Simulation summary

RuMnSi [Cm]
functional: GGA-PBEsol
mean distance from the Ru site to its 8 nearest neighbours: 2.499 Å